Simulation summary

At the r2SCAN+SOC level, the (110) face of BiScSe in P4/nmm, #129 (10.8-Å-thick slab) shows a N(E) within ~0.2 eV of E$_{F}$ of 0.508 states/eV per atom.
At the PBEsol level, a neutral carbon interstitial defect in FeRh$_{2}$S$_{4}$ in I4$_{1}$/amd, #141 (relative to the pure elements, supercell of 28 atoms) shows an E$_{f}$ of 2.40 eV.
At the N12-SX level, ruthenium at the aluminum position in NiAs-type AlP in P6$_{3}$/mmc, #194 (1 out of 18) shows a N(E) within ~0.4 eV of E$_{F}$ of 0.135 states/eV per atom.
At the HSEsol level, the (10$\bar{1}$0) face of FeMo$_{2}$O$_{8}$Rb in P$\bar{3}$, #147 (4.9-Å-thick slab) (remark: not the ground state) shows an EA of 5.50 eV.
At the PBEsol level, a neutral Ba vacancy in BaAgGa6 in P4/mmm (32-atom cell) (remark: doubtful: the average over energy may be far from the value at the Fermi level itself, and can even change the other way) shows a N(E) within ~0.4 eV of E$_{F}$ of 0.312 states/eV per atom.
At the PBEsol level, the (100) face of Ag$_{2}$Bi$_{2}$Sr in P4/nmm, #129 (7.1-Å-thick slab) shows a N(E) within ~0.2 eV of E$_{F}$ of 0.446 states/eV per atom.
At the HSE06 level, the (110) face of GaZn$_{4}$Zr$_{5}$ in P4/mmm, #123 (4.4-Å-thick slab) shows a vacuum work function of 3.61 eV.
According to r2SCAN, gold at the copper position (site 3 of 3) in AgCu$_{3}$Zn$_{4}$ in P4/mmm, #123 (1 out of 12) has an average distance from the dopant site to its 12 nearest neighbors of 2.690 Å and a lattice volume change on a per-atom basis of 1.698 %.
According to rVV10, Ga$_{2}$Mg$_{2}$S$_{2}$Se$_{3}$ in P$\bar{3}$m1, #164 has a mean atomic volume of 22.9 Å³ per atom.
At the r2SCAN level, the (010) face of NbNiTa in Fddd, #70 (8.4-Å-thick slab) shows a N(E) within ~0.2 eV of E$_{F}$ of 1.011 states/eV per atom.
According to PBEsol, cadmium at the gallium position in FeGa$_{2}$Ru$_{3}$ in P4/mmm, #123 (1 out of 8) has a substitution energy of 1.91 eV.
According to r2SCAN+D4, the (001) face of Ca$_{2}$MgO$_{3}$ in Immm, #71 (19.5-Å-thick slab) has a computed minimum direct band gap of 2.478 eV.